Crystal & Space group & Method & K$_0$ [GPa] \\
\hline
monoclinic ordered Zn0.2Hg0.8S0.2Se0.2Te0.6 & Cm & PET-MAD-S 1.6+D3(BJ) (machine-learned potential) & 46 \\